Compound & Symmetry & Case & Theory & Remark & Result & experiment \\
\hline
YSc₂AlN₄ & #166 & - & r2SCAN+D3(BJ)-ATM & - & volume 11.3 A^3/atom & - \\
CrAu₅ & #65 & -1.5% (001) biaxial strain & GGA-PBEsol & - & calculated energy band gap 0.00 eV & - \\
Hf₆NiPt & #200 & - & HSE & - & lowest optical phonon frequency at Γ (imaginary shown as negative) 67.34 1/cm & - \\
Mg₂Pd₃Sn₂ & #160 & - & r2SCAN+D3(BJ) & - & electronic DOS in a window of about ±0.2 eV centered on the Fermi energy 0.363 states/eV per atom & - \\
Hg₄Zn₄Se₇S & #1 & - & r²SCAN & - & volume 25.4 A^3/atom & - \\
Sr₂AuGa₃ & #187 & - & DFT-LDA & - & electronic DOS in a window of about ±0.2 eV centered on the Fermi energy 0.572 states/eV per atom & - \\
Mg₃Pd₄Zn₂ & #164 & - & HSE & - & calculated energy band gap 0.00 eV & - \\
Ga2AsSb & P3m1 & at 6 GPa & r²SCAN & - & calculated energy band gap 0.00 eV & GaAs0.5Sb0.5 (alloy, F-43m) at ambient pressure: band gap = 0.81 eV \\
AgPtNiZn & I-4m2 & on the lattice of MgPtNiZn & r²SCAN & - & ⟨d_NN⟩ 2.633 Å; avg. NN distance at the Ag site (12 neighbors) 2.696 Å & - \\
Mg2Cd3ZnO6 & C2 & - & vdW-DF2 & - & calculated energy band gap 0.89 eV & - \\
HgPb₂I₄ & #12 & - & rev-vdW-DF2 & - & S-wave velocity of the polycrystalline material 0.765 km/s; Debye characteristic temperature from elastic data 69.18 K & - \\
Y₄ZrCu & #123 & at the lattice parameters of Sc₄ZrCu & HSE & - & calculated energy band gap 0.00 eV & - \\
Nb2AuC & P63/mmc & - & DFT-LDA & - & electronic DOS in a window of about ±0.2 eV centered on the Fermi energy 0.509 states/eV per atom & - \\
L12 TaIr₃ & - & - & rev-vdW-DF2 & without LO-TO splitting & highest optical phonon frequency at Γ 176 1/cm & - \\
Mo₂IrAl₉ & #149 & - & r2SCAN+SOC & - & volume 14.9 A^3/atom & - \\
Pb₂GeSe₂Te & #156 & - & DFT-LDA & - & ΔE_f -0.36 eV atom⁻¹ & - \\